{"compound": "B4 Y1 Zr1", "space_group": "P6/mmm, no. 191", "method": "HSE", "density of states within about 0.2 eV of the Fermi level [states/eV per atom]": 0.190}
{"compound": "B3 Be3 F4 Na1 O9 Sr3", "space_group": "R3m, no. 160", "system": "neutral V(B), 46-atom supercell, referenced to the pure elements", "method": "GGA-PBEsol", "remark": "doubtful: the run may have ended in a false, metastable or unconverged electronic or spin state", "formation energy [eV]": 10.78}